First-principles data

Formula & Symmetry & Case & Method & Result \\
\hline
Ru5 Ta3 W2 & P2/m, #10 & at 16 GPa & PET-OMat-S (machine-learned potential) & average volume per atom 15 Å³/atom \\
Ge2 Lu2 O7 & Fd$\bar{3}$m, #227 & on the lattice of Lu2Zr2O7 & r²SCAN+rVV10 & computed minimum vertical band gap 2.501 eV \\